Lu1 Nb1 O1 S3 [C2] | r2SCAN | volume per atom 20.0 Å³ per atom
P [R-3m] | DD-r2SCANH | theoretical min. direct gap 4.965 eV [experiment: P (black phosphorus, Cmce): band gap 0.3 eV (bulk)]